Relaxed structures from a DFT study of one Sc atom on free-standing pristine monolayer InSe

They can include metastable forms and reference structures, such as a clean host or a free molecule. Learned potentials proposed many of the starting structures, and made any amorphous part.

A slab (32 In, 1 Sc and 32 Se atoms, net moment 1 μB), relaxed in r2SCAN+rVV10:
65
Lattice="16.0297 0 0 -8.0149 13.8821 0 0 0 19" pbc="T T F"
Se 3.84 11.484 6.691
Se 1.999 1.165 6.818
Se 6 1.167 6.834
Se 10.015 1.211 6.837
Se 14.01 1.328 6.771
Se 4 4.628 6.833
Se 0.006 4.654 6.845
Se 8.034 4.651 6.846
Se 12.029 4.692 6.785
Se 1.99 8.076 6.771
Se 6.045 8.084 6.837
Se 10.069 8.088 6.787
Se 8.143 11.486 6.775
Se -3.993 11.578 6.844
Se -0.036 11.584 6.772
Se -1.987 8.119 6.858
Sc 5.96 12.709 7.465
In 0.025 2.342 8.114
In 3.998 2.319 8.113
In 7.992 2.336 8.11
In 11.976 2.407 8.135
In -2.01 5.799 8.114
In 2.007 5.812 8.109
In 6.008 5.769 8.11
In 10.052 5.813 8.103
In 4.006 9.221 8.07
In 8.062 9.183 8.134
In -4.007 9.261 8.115
In 0.04 9.289 8.077
In -5.984 12.749 8.116
In -1.989 12.73 8.109
In 1.962 12.758 8.071
In 6.392 11.327 10.046
In 4.978 13.771 10.046
In -0.037 2.337 10.898
In 3.962 2.298 10.901
In 7.973 2.336 10.892
In -1.982 5.83 10.907
In 2.016 5.814 10.897
In 5.999 5.752 10.892
In 10.049 5.811 10.903
In 4.011 9.23 10.852
In -3.965 9.269 10.908
In 0.067 9.303 10.87
In -6.02 12.698 10.9
In -1.983 12.737 10.897
In 1.973 12.756 10.853
In 11.93 2.598 10.967
In 8.203 9.047 10.966
Se 4.143 11.657 11.93
Se 9.993 1.208 12.145
Se 13.933 1.269 12.114
Se 6.032 8.065 12.145
Se 8.056 11.446 12.115
Se 1.951 1.137 12.167
Se 5.983 1.168 12.174
Se 3.993 4.612 12.175
Se 8.03 4.648 12.165
Se 0.016 4.658 12.169
Se 2.031 8.121 12.193
Se -1.928 8.153 12.155
Se -3.983 11.585 12.171
Se 0.023 11.595 12.192
Se 12.038 4.806 12.309
Se 10.172 8.037 12.306

A slab (32 In, 1 Sc and 32 Se atoms, net moment 1 μB), relaxed in r2SCAN+rVV10:
65
Lattice="16.0297 0 0 -8.0149 13.8821 0 0 0 19" pbc="T T F"
Se 8.48 11.392 6.305
Sc 6.204 12.605 6.52
Se 14.046 1.293 6.745
Se 3.844 11.53 6.794
Se 2.006 1.183 6.936
Se 6.037 1.176 6.902
Se 4.018 4.641 6.883
Se 8.03 4.626 6.889
Se -1.977 8.087 6.876
Se 1.989 8.093 6.933
Se 5.993 8.123 6.935
Se 10.051 8.057 6.882
Se -3.926 11.584 6.921
Se 10.04 1.146 7.024
Se 0.011 4.604 6.958
Se 12.038 4.581 6.969
Se 0.043 11.594 6.989
In -3.987 9.234 8.146
In 8.024 9.395 8.064
In -6.034 12.685 8.081
In -0.021 2.277 8.224
In 4.04 2.339 8.178
In 8.004 2.348 8.217
In -1.994 5.797 8.196
In 2.021 5.778 8.191
In 6.029 5.777 8.167
In 10.026 5.783 8.186
In -0.016 9.248 8.21
In 3.993 9.26 8.226
In -1.973 12.762 8.214
In 12.082 2.266 8.255
In 2.017 12.738 8.321
In 6.033 11.715 9.156
In -4.006 9.257 10.931
In 8.021 9.391 10.896
In -6.126 12.71 10.902
In -0.082 2.308 11.029
In 4.015 2.349 10.962
In 7.993 2.349 11.003
In -2.012 5.827 10.981
In 2.017 5.809 10.966
In 6.007 5.801 10.951
In 9.989 5.816 10.96
In -0.029 9.261 10.996
In 4.003 9.411 11.049
In -2.031 12.772 10.982
In 12.076 2.328 11.061
In 2.019 12.684 11.135
In 5.791 12.88 11.598
Se 6.041 8.156 12.144
Se 1.993 1.149 12.168
Se 0.005 4.658 12.229
Se 11.997 4.683 12.243
Se 1.996 8.111 12.236
Se 9.995 8.142 12.186
Se -4.074 11.598 12.154
Se 5.992 1.192 12.279
Se 10.012 1.191 12.263
Se 4.013 4.654 12.252
Se 7.998 4.666 12.265
Se -2.032 8.123 12.277
Se -0.077 11.573 12.281
Se 8.064 11.577 12.392
Se 14.016 1.415 12.614
Se 3.77 11.482 12.695

A slab (32 In, 1 Sc and 32 Se atoms, net moment 1 μB), relaxed in r2SCAN+rVV10:
65
Lattice="16.0297 0 0 -8.0149 13.8821 0 0 0 19" pbc="T T F"
Se 14.1 1.645 6.318
Sc 5.991 12.948 6.521
Se 3.878 11.445 6.774
Se 8.136 11.526 6.751
Se 2.025 1.149 6.936
Se 10.029 1.136 6.93
Se 6.025 1.164 6.879
Se 4.034 4.644 6.898
Se 8.019 4.646 6.885
Se 0.051 4.692 6.917
Se 12 4.685 6.876
Se -2.003 8.131 6.872
Se -0.021 11.562 6.921
Se 2.043 8.125 6.981
Se 6.012 8.127 7.019
Se 9.982 8.141 6.965
Se -4.028 11.595 6.956
In -0.046 2.321 8.082
In 12.139 2.267 8.063
In -2.013 5.817 8.143
In 4.043 2.334 8.176
In 8.014 2.337 8.162
In 2.048 5.797 8.21
In 6.032 5.763 8.212
In 10.018 5.798 8.182
In -0.017 9.25 8.203
In -3.994 9.261 8.193
In -6.056 12.73 8.226
In -2.005 12.747 8.186
In 1.994 12.711 8.212
In 4.021 9.266 8.312
In 8.001 9.336 8.255
In 5.13 13.254 9.156
In -0.069 2.227 10.903
In 8.025 2.307 10.945
In 12.142 2.251 10.894
In -2.001 5.788 10.928
In 4.04 2.307 10.96
In 2.03 5.742 10.977
In 10.032 5.745 10.956
In 6.03 5.754 10.997
In -3.975 9.23 10.977
In -0.009 9.233 10.989
In -6.054 12.662 11.031
In -1.975 12.729 10.961
In 2.141 12.651 11.035
In 3.98 9.296 11.125
In 8.056 9.298 11.061
In 6.05 12.457 11.587
Se 10.081 1.158 12.138
Se 1.992 1.157 12.17
Se 6.036 1.153 12.248
Se -0.007 4.561 12.153
Se 12.049 4.587 12.182
Se 10.056 8.051 12.241
Se -3.974 11.561 12.227
Se 0.013 11.562 12.226
Se 4.027 4.599 12.274
Se 8.039 4.599 12.26
Se 1.97 8.035 12.272
Se -1.995 8.067 12.271
Se 6.035 8.082 12.258
Se 14.057 1.197 12.388
Se 8.242 11.43 12.618
Se 3.817 11.415 12.682

A slab (32 In, 1 Sc and 32 Se atoms, net moment 1 μB), relaxed in r2SCAN+rVV10:
65
Lattice="16.0297 0 0 -8.0149 13.8821 0 0 0 19" pbc="T T F"
Se 2.083 1.131 5.958
Se -0.002 4.717 5.959
Se 3.938 11.54 5.959
Se 8.085 11.527 5.958
Se 6.08 1.163 6.14
Se 13.99 1.187 6.059
Se 4.04 4.626 6.099
Se 8.053 4.615 6.134
Se 10.056 8.049 6.14
Se -2.004 8.095 6.088
Se 2.006 8.107 6.065
Se 6.037 8.085 6.1
Se -3.968 11.555 6.112
Se 0.011 11.585 6.088
Se 10.165 1.215 6.375
Se 12.053 4.486 6.375
In 0.062 2.362 7.149
In 6.009 12.661 7.15
In 4.014 2.293 7.323
In 1.994 5.785 7.317
In 4.01 9.278 7.318
In 8.045 9.274 7.323
In -6.009 12.734 7.282
In -1.947 5.8 7.404
In 6.045 5.775 7.388
In -3.98 9.242 7.395
In 0.004 9.263 7.352
In -1.97 12.723 7.395
In 2.027 12.683 7.404
In 8.051 2.335 7.471
In 10.026 5.757 7.472
In 12.219 2.209 7.797
In -0.212 2.28 9.904
In 5.943 12.941 9.905
In 4.024 2.354 10.122
In 1.966 5.772 10.101
In 7.997 9.235 10.122
In -0.006 9.268 10.143
In 4.007 9.309 10.102
In -5.971 12.712 10.077
In 8.031 2.338 10.246
In -1.985 5.804 10.188
In 6.03 5.783 10.178
In 10.015 5.773 10.247
In -3.993 9.243 10.181
In -1.978 12.734 10.181
In 2.005 12.713 10.188
In 12.369 2.123 10.724
Se 1.929 1.145 11.401
Se 0.009 4.537 11.356
Se 3.98 4.64 11.409
Se 2.018 8.1 11.371
Se 5.995 8.131 11.409
Se -4.018 11.584 11.423
Se 4.099 11.62 11.357
Se 7.997 11.654 11.401
Se 9.986 1.113 11.497
Se 5.963 1.168 11.457
Se 7.993 4.65 11.532
Se 12.052 4.692 11.498
Se -1.983 8.119 11.466
Se 9.994 8.149 11.457
Se 0 11.554 11.466
Sc 15.402 0.373 12.063
Se 13.45 1.499 13.042

A slab (32 In, 1 Sc and 32 Se atoms, net moment 1 μB), relaxed in r2SCAN+rVV10:
65
Lattice="16.0297 0 0 -8.0149 13.8821 0 0 0 19" pbc="T T F"
Se -3.91 11.488 6.417
Se 3.905 11.488 6.416
Se 6.005 8.043 6.55
Se 10.019 8.044 6.548
Se 8.012 11.539 6.514
Se 6 1.142 6.579
Se 10.023 1.142 6.578
Se 8.012 4.635 6.61
Se -0.004 11.515 6.583
Se 1.926 1.185 6.675
Se 14.099 1.185 6.672
Se 3.955 4.631 6.692
Se 12.069 4.632 6.691
Se -1.955 7.963 6.66
Se 1.949 7.962 6.66
Se -0.002 4.302 7.032
In -5.922 12.674 7.654
In 5.916 12.676 7.653
In 8.012 2.301 7.839
In -3.991 9.22 7.768
In 3.984 9.22 7.768
In 8.012 9.233 7.775
In -2.014 12.691 7.822
In 2.008 12.69 7.819
In 3.976 2.267 7.86
In 12.048 2.267 7.856
In 5.999 5.764 7.901
In 10.026 5.766 7.901
In -0.003 9.221 7.905
In -1.949 5.693 8.045
In 1.945 5.693 8.047
In -0.003 1.946 8.56
In -5.711 12.594 10.415
In 5.707 12.595 10.414
In -4.022 9.271 10.544
In 4.017 9.271 10.543
In 4.058 2.342 10.636
In 8.013 2.34 10.612
In 11.97 2.341 10.633
In 8.013 9.263 10.558
In -1.992 12.74 10.622
In 1.989 12.74 10.619
In 6.005 5.803 10.694
In 10.023 5.803 10.693
In -0.002 9.294 10.689
In -2.004 5.902 10.827
In 2.003 5.903 10.829
Sc -0.002 0.629 11.301
Se 8.013 11.759 11.677
Se 6.063 1.17 11.898
Se 9.966 1.169 11.895
Se 8.014 4.635 11.945
Se 6.022 8.171 11.889
Se 10.005 8.17 11.891
Se -3.937 11.49 11.926
Se 3.933 11.489 11.925
Se -0.001 11.619 11.924
Se 4.006 4.62 12.007
Se 12.022 4.619 12.005
Se -2.086 8.268 11.959
Se 2.082 8.268 11.96
Se 2.438 0.836 12.059
Se 13.587 0.835 12.058
In -0.002 3.119 12.363
Se -0.001 5.645 12.584

A slab (32 In, 1 Sc and 32 Se atoms, net moment 1 μB), relaxed in r2SCAN+rVV10:
65
Lattice="16.0297 0 0 -8.0149 13.8821 0 0 0 19" pbc="T T F"
Se 2.106 1.246 6.41
Se 13.875 1.136 6.486
Se 3.837 11.484 6.702
Se 7.941 11.55 6.686
Se 6.026 1.133 6.849
Se 9.951 1.152 6.772
Se 7.991 4.66 6.842
Se 5.968 8.092 6.82
Se 3.956 4.695 6.881
Se 12.008 4.694 6.85
Se 1.905 8.031 6.908
Se 10.024 8.129 6.876
Se -0.115 11.535 6.888
Se -4.111 11.613 6.914
Se -0.046 4.47 7.026
Se -2.044 8.082 6.954
In 5.881 12.751 7.783
In 12.024 2.293 7.938
In -0.013 1.915 8.01
In 3.925 2.289 7.958
In 7.977 9.297 8.046
In 1.928 12.722 8.047
In -6.212 12.971 7.966
In 8.002 2.336 8.101
In 5.988 5.8 8.135
In 9.99 5.809 8.135
In 3.944 9.229 8.071
In -2.009 5.746 8.204
In 1.924 5.726 8.217
In -0.048 9.246 8.202
In -4.049 9.317 8.201
In -2.095 12.73 8.176
Sc 0.298 0.325 10.528
In 5.664 12.647 10.596
In 12.053 2.351 10.726
In -5.592 12.091 10.725
In 4.02 2.241 10.757
In 7.996 9.277 10.823
In 1.955 12.752 10.837
In 8.053 2.348 10.88
In 5.991 5.775 10.922
In 9.998 5.813 10.924
In 3.999 9.263 10.859
In -2.011 5.849 10.998
In 2.008 5.918 11.013
In -3.95 9.242 10.992
In -0.004 9.278 10.992
In -1.988 12.714 10.977
In 0.299 3.023 11.12
Se 14.115 1.109 11.872
Se 7.884 11.752 11.877
Se 2.269 0.758 12.077
Se 6.04 1.206 12.133
Se 10.099 1.19 12.091
Se 3.969 4.539 12.136
Se 8.005 4.641 12.2
Se 12.006 4.585 12.155
Se 6.005 8.13 12.151
Se 9.972 8.15 12.182
Se 0.045 11.613 12.229
Se 3.939 11.574 12.152
Se -1.984 8.108 12.307
Se 2.058 8.209 12.272
Se -3.754 11.435 12.477
Se -0.009 5.1 12.59

A slab (32 In, 1 Sc and 32 Se atoms, net moment 1 μB), relaxed in r2SCAN+rVV10:
65
Lattice="16.0297 0 0 -8.0149 13.8821 0 0 0 19" pbc="T T F"
Se 2.274 1.059 6.361
Se 8.018 11.364 6.681
Se 6.16 1.113 6.813
Se 0.016 4.764 6.821
Se 3.993 4.647 6.895
Se 6.002 8.042 6.907
Se 10.078 8.005 6.903
Se 2.007 8.141 6.916
Se -4.028 11.55 6.89
Se 10.111 1.139 6.974
Se 8.069 4.59 6.953
Se 12.101 4.588 7.036
Se -1.989 8.081 7.004
Se 0.056 11.566 6.962
Se 4.041 11.575 6.951
Se 14.219 1.157 7.651
In 4.055 2.203 7.938
In -6.175 12.839 7.923
In 0.666 2.492 8.034
In 8.062 9.162 8.126
In -2.019 12.711 8.136
In 8.066 2.267 8.216
In 6.025 5.731 8.18
In 2.001 5.834 8.183
In 4.027 9.239 8.184
In -4.022 9.271 8.192
In 0.012 9.264 8.237
In 6.171 12.44 8.224
In 10.063 5.745 8.255
In -1.935 5.763 8.308
In 2.05 12.725 8.265
In 11.974 2.345 8.397
Sc 15.613 0.675 9.993
In 3.836 2.256 10.73
In -5.978 12.616 10.756
In 8.015 9.182 10.92
In -2.05 12.753 10.922
In 7.939 2.28 11.006
In -0.418 3.208 10.991
In 5.985 5.726 10.959
In 10.026 5.742 11.046
In 1.962 5.867 10.994
In 3.966 9.205 10.968
In -4.081 9.311 10.974
In -0.022 9.301 11.024
In -2.054 5.969 11.127
In 5.777 12.351 11.077
In 1.957 12.731 11.062
In 11.911 2.281 11.153
Se 1.648 1.193 11.806
Se 3.93 4.524 12.12
Se 13.927 0.89 12.155
Se 5.827 1.187 12.162
Se 5.995 8.057 12.213
Se 8.055 11.516 12.161
Se -4.061 11.639 12.232
Se 7.98 4.598 12.275
Se 1.99 8.14 12.3
Se 9.996 8.083 12.271
Se -2.083 8.279 12.34
Se -0.086 11.616 12.281
Se 9.887 1.129 12.394
Se 12.045 4.638 12.38
Se 3.816 11.407 12.431
Se 0.009 5.124 12.639

A slab (32 In, 1 Sc and 32 Se atoms, net moment 1 μB), relaxed in r2SCAN+rVV10:
65
Lattice="16.0297 0 0 -8.0149 13.8821 0 0 0 19" pbc="T T F"
Se 2.569 1.49 5.96
Sc 0.616 0.361 6.935
Se 6.036 1.104 7.5
Se 10.058 1.157 7.541
Se 8.028 4.64 7.467
Se 3.97 4.684 7.5
Se 1.974 8.109 7.532
Se 6.027 8.139 7.542
Se -0.009 11.544 7.532
Se 14.091 1.134 7.597
Se -0.017 4.528 7.641
Se 12.042 4.629 7.589
Se -2.026 8.089 7.626
Se 10.026 8.12 7.589
Se -4.107 11.61 7.64
Se 4.008 11.573 7.575
Se 8.022 11.643 7.595
In 3.654 2.116 8.274
In 7.991 2.328 8.752
In 1.976 5.794 8.811
In 6.007 5.763 8.752
In 9.992 5.773 8.821
In 3.984 9.233 8.817
In -2.014 12.704 8.809
In 1.968 12.723 8.817
In 11.997 2.343 8.876
In -1.974 5.762 8.897
In 8.024 9.225 8.875
In -4.016 9.298 8.896
In -0.003 9.258 8.855
In 5.96 12.701 8.921
In 0.205 2.27 9.093
In -5.952 12.93 9.092
In 3.802 2.201 11.201
In 7.97 2.326 11.527
In 5.995 5.747 11.527
In 1.938 5.79 11.595
In 9.977 5.765 11.61
In 3.971 9.232 11.603
In -0.012 9.252 11.646
In -2.036 12.673 11.593
In 1.962 12.713 11.603
In 12.007 2.283 11.675
In -2.002 5.774 11.681
In -4.019 9.268 11.68
In 7.976 9.264 11.675
In 6 12.724 11.716
In -0.071 2.353 11.848
In -6.017 12.652 11.847
Se 5.857 1.205 12.623
Se 3.968 4.477 12.624
Se 2.031 1.177 12.937
Se 9.941 1.153 12.858
Se 7.969 4.605 12.864
Se 11.982 4.616 12.899
Se 5.965 8.04 12.859
Se -2.015 8.097 12.932
Se 1.995 8.085 12.91
Se 9.985 8.076 12.898
Se 3.959 11.546 12.886
Se -0.02 11.575 12.909
Se 13.938 1.121 13.039
Se -0.007 4.707 13.04
Se -3.946 11.53 13.038
Se 7.936 11.518 13.039

A slab (32 In and 32 Se atoms), relaxed in r2SCAN+rVV10:
64
Lattice="16.0297 0 0 -8.0149 13.8821 0 0 0 19" pbc="T T F"
Se 2.033 1.136 6.83
Se 6.041 1.137 6.829
Se 10.049 1.136 6.83
Se 14.056 1.137 6.829
Se 0.029 4.607 6.829
Se 4.036 4.606 6.829
Se 8.044 4.607 6.828
Se 12.051 4.606 6.83
Se -1.975 8.077 6.829
Se 2.033 8.077 6.83
Se 6.04 8.077 6.828
Se 10.048 8.077 6.827
Se -3.979 11.548 6.828
Se 0.029 11.547 6.828
Se 4.037 11.549 6.83
Se 8.043 11.548 6.83
In 0.03 2.294 8.106
In 4.037 2.293 8.105
In 8.045 2.293 8.104
In 12.053 2.292 8.107
In -1.975 5.763 8.105
In 2.033 5.763 8.105
In 6.04 5.763 8.104
In 10.047 5.764 8.104
In -3.978 9.234 8.104
In 0.029 9.234 8.104
In 4.037 9.235 8.104
In 8.044 9.234 8.103
In -5.983 12.704 8.105
In -1.975 12.705 8.104
In 2.032 12.704 8.104
In 6.041 12.706 8.107
In 0.025 2.292 10.893
In 4.036 2.292 10.891
In 8.045 2.293 10.891
In 12.052 2.292 10.894
In -1.976 5.764 10.892
In 2.032 5.763 10.892
In 6.039 5.763 10.89
In 10.047 5.764 10.89
In -3.978 9.234 10.89
In 0.029 9.234 10.89
In 4.037 9.235 10.891
In 8.045 9.233 10.89
In -5.983 12.703 10.891
In -1.974 12.705 10.89
In 2.032 12.704 10.891
In 6.04 12.706 10.894
Se 2.032 1.136 12.165
Se 6.041 1.136 12.166
Se 10.047 1.135 12.167
Se 14.054 1.135 12.173
Se 0.028 4.606 12.168
Se 4.036 4.606 12.167
Se 8.044 4.607 12.166
Se 12.05 4.607 12.167
Se -1.975 8.077 12.166
Se 2.033 8.077 12.165
Se 6.041 8.077 12.165
Se 10.048 8.077 12.166
Se -3.978 11.548 12.166
Se 0.028 11.547 12.167
Se 4.036 11.548 12.167
Se 8.044 11.546 12.167
